Calculations on the Si(Y)-Hf(Y) complex in cubic yttrium sesquioxide (charge -1, C1 symmetry, local vibrational mode: the 2nd highest of 2 found about its light atoms, mainly a stretch of O-Si) with r²SCAN yield a fractional contribution to the kinetic energy of the mode from one oxygen atom located 1.72 Å from the defect silicon of 0.59, a fraction of the mode's kinetic energy localized on the defect's Si atom of 0.24, a fractional contribution to the kinetic energy of the mode from one oxygen atom located 1.71 Å from the defect silicon of 0.02 and an angle of the mode eigenvector to a ⟨110⟩ axis at the defect's silicon atom of 22 degrees.
Calculations on an O atom (bonded to 2 In and 1 Zn; to 2 In and 2 Zn without the defect; 1.57 Å from the defect) at interstitial H (charge -1; as a hydroxyl; nearest metals Zn at 2.6 Å, In at 2.6 Å, In at 2.9 Å, In at 2.9 Å and In at 3.0 Å) in amorphous In-Ga-Zn oxide (In:Ga:Zn = 2:1:2) with HSE06 on r2SCAN geometries (remark: such values missed their lab check; a learned potential made the glass; it may ionize in a larger cell; metals trap two of the electrons, and in HSE06 such forms are almost never as stable as charge +1) yield a NQCC C_Q for ¹⁷O of 2.74 MHz.
With harmonic transition-state theory on RPBE//rev-vdW-DF2, we obtain for the reaction RhCl(CO)2* → RhCl(CO)* + CO* on Rh(211) precovered with 7.5 NH per nm² (1.07 nm² cell) (remark: the layer rearranges into a higher form than its reference, and a lower one may exist; an adsorbed state may be short-lived; may be too fast, as any rise to the separated fragments isn't counted) a log10 k_fwd (s⁻¹) at 200 °C of 10.9, a log10 k_fwd (s⁻¹) at 300 °C of 11.2 and a log10 k_fwd (s⁻¹) at 400 °C of 11.5.
Calculations on polar orthorhombic (Pca21) HfO2 with Sr on 3.12% of the cation sites, compensating vacancies on 1.56% of the O sites and uncompensated vacancies on 3.12% of the O sites (stress-free, one quasi-random Hf31SrO61 cell) with r2SCAN+rVV10 (remark: not checked against measurements) yield an average low-frequency dielectric constant at constant strain of 21.4, a mean optical dielectric constant of 5.01, a static dielectric constant along the long a axis at fixed strain of 19.2, a static dielectric constant along b at fixed strain of 22.4 and a static k value along the polar c axis at fixed strain of 22.5.
Calculations on the Mg(Ga)-Mg(Ga) complex in gallium monophosphide (GaP) (charge -1, spin 1/2, about C2v symmetry, nucleus: Ga with 4 P at 2.33 to 2.37 Å, 4.47 Å from the atom with the most spin, mean of 4 alike) with PBEsol on HSE06 geometries (remark: probably depends on the cell's size; the isotropic part lacks core polarization) yield an isotropic hf interaction constant a of ⁶⁹Ga of -11.5 MHz and a b(⁶⁹Ga) (axial hf term, A∥ = a + 2b) of -0.53 MHz.
With r²SCAN, we obtain for an O atom (bonded to 1 In and 3 Zn; 2.36 Å from the defect) at interstitial H (charge -1; as H on metal; nearest metals Zn at 1.6 Å, Zn at 1.9 Å, In at 2.2 Å, Zn at 3.0 Å and Zn at 3.1 Å) in amorphous In-Zn-O with In:Zn = 1:3 (remark: such values missed their lab check; a learned potential made the glass; usually not the lowest form at this charge) a NQCC C_Q for ¹⁷O of 2.58 MHz and a ηQ of 0.09.
With a collision-limit estimate on PBE0-D3(BJ) with Lindemann falloff, we obtain for the gas-phase reaction Cu(P(CH3)3)Cp → Cu(P(CH3)3) + Cp (remark: not checked against measurements) a log k upper limit (base 10, k in s⁻¹) at 300 °C and 100 Pa N₂ of -12.1.
Calculations on a Si atom (in C4H12NSi; bonded to 2 H and N, and to N of the surface) of the adsorbed product of the step SiH2(NHtBu)2 → SiH2(NHtBu)* + NHtBu* on bare, unpassivated (100) TiN (at a coverage of 0.86/nm²) with PBEsol ΔSCF on r2SCAN+rVV10 geometries (remark: its lab check passed, but had no case like this; the program warned about the relaxation's electronic state; the product may have lower forms; the hole is probably overscreened in this small cell) yield a Si 2p3/2 BE (vs. EF, one-point calibration to experiment) of 101.89 eV.
With LDA on r2SCAN+rVV10 geometries, we obtain for a free-standing (100) slab of nonpolar orthorhombic (Pbcn) Hf₀.₅Zr₀.₅O₂ with 6 cation layers (indexed with a = 4.9 Å, b = 5.7 Å, c = 5.2 Å, alternating Hf/Zr layers, no adsorbates) (remark: not checked against measurements; it may have no barrier to the lower form; only metastable) a specific surface energy (mean of both faces) of 2.06 J m-2, an energy above the bulk monoclinic (P21/c) polymorph of 829.6 meV per cation and a magnitude of the vacuum-level step across the film of 0.00 eV.
With HSE06 on r2SCAN geometries, we obtain for an O atom (bonded to 3 Ga; 3.09 Å from the defect) (the higher in coupling of 2 such) at interstitial H (charge -1; as a hydroxyl; nearest metals Ga at 2.4 Å, Ga at 2.5 Å, Ga at 2.7 Å, Ga at 2.9 Å and Ga at 3.2 Å) in amorphous Ga₂O₃ (a-Ga₂O₃) (remark: such values missed their lab check; a learned potential made the glass; metals trap two of the electrons; includes a lasting rearrangement of the glass) a NQCC C_Q for ¹⁷O of 5.95 MHz.
With PBEsol on HSE06 geometries, we obtain for the Si(Hf)-P(Si) complex in tetragonal hafnium(IV) silicate (HfSiO₄) (I4₁/amd, #141) (charge 0, spin 1/2, about C1 symmetry, nucleus: P with 4 O at 1.50 to 1.57 Å, part of the defect, 3.39 Å from the atom with the most spin) (remark: the isotropic part lacks core polarization; in a test radical the isotropic part was over 25% off the all-electron value) a ³¹P Fermi contact hyperfine constant of 0.50 MHz and a b(³¹P) (A∥ = a + 2b) of 2.06 MHz.
With r2SCAN on r2SCAN+rVV10 geometries, we obtain for the reaction Si-C + CH3OH → Si-OCH3 + H-C of one molecule with one Si-C bond in hydrogen-free a-SiOC containing 9 at.% carbon (Si₄₂C₁₀O₆₄ cell) (r(Si–C) = 1.94 Å, one bond selected for low ETS, attacked Si CN = 3 (O) + 1 (C), leaving C CN = 4 (Si), θ(Si–C–Si) = 106°/110°/114° to this bond) (remark: not checked against measurements; the glass is a bond-switching model) an energy of the unreacted molecule adjacent to the bond vs. the isolated molecule and guest-free glass of -0.35 eV.
Calculations on single-atom P on monolayer h-BN with GGA-PBEsol (remark: not checked against measurements; functionals disagree on its spin) yield an adatom adsorption energy, E_ads = E(slab+atom) − E(slab) − E(atom) of -0.231 eV.
With r²SCAN, we obtain for an O atom (bonded to 3 In and 1 Ga; 2.86 Å from the defect) at an O vacancy holding one H (charge -1; as H on metal; the missing O was bonded to 2 In and 1 Ga; nearest metals Ga at 1.7 Å, In at 1.8 Å, In at 2.2 Å, Ga at 3.1 Å and Ga at 3.4 Å) in amorphous In-Ga-Zn oxide (In:Ga:Zn = 3:2:1) (remark: such values missed their lab check; a learned potential made the glass; it may ionize in a larger cell; metals trap two of the electrons, and in HSE06 such forms are almost never as stable as charge +1) a NQCC C_Q for ¹⁷O of -0.99 MHz and a ηQ of 0.34.
Calculations on Al(N(CH3)2)(EtCp) adsorbed on Al/Ru-terminated RuAl(110) with r2SCAN+rVV10//rev-vdW-DF2 (remark: the same calculation in rev-vdW-DF2 missed its lab check; an adsorbate's ring lies on the surface, and has nearly left its metal; some starts fell apart, so it may be short-lived; the slab's lower magnetic state isn't used) yield a formation energy w.r.t. Al(s) + CH₄(g) + NH₃(g) + H₂(g) of 6.36 eV.
Calculations on SiH₃ adsorbed on N(CH₃)₂-precovered Mo(321) with 3.6 N(CH₃)₂ per nm² (A = 1.11 nm²) with RPBE//rev-vdW-DF2 (remark: the same calculation in rev-vdW-DF2 missed its lab check on clean surfaces; an adsorbed state may be short-lived) yield an E_f (vs. SiH₄(g), H₂(g)) of -0.61 eV and a coverage-induced change in adsorption energy from the clean surface (positive if weaker) of 1.28 eV.